phosphosilicate glass with one P to eight Si (modelled as Si32P4O74), reaction P=O + H2 → P(H)-OH of one molecule with one P=O bond, at one 1.45 Å bond picked for a low product, with the attacked P bonded to 4 O, and the double bond's O to 1 P by transition-state theory on r²SCAN+rVV10 (remark: not checked against measurements; the glass is a bond-switching model; other bonds change too; the highest of 2 saddles; rough, as the saddle's unstable mode wasn't resolved; a higher saddle may lie on the way; no tunnelling or back reaction) => log10 of the frequency factor in s⁻¹ at 900 °C, zero-point term included 9.8